| Formula | Space group | Functional | Mean distance from the Te site to its 2 nearest neighbours [Å] |
|---|---|---|---|
| Sr2AlTaTe6 | C2/m | GGA-PBEsol | 2.777 |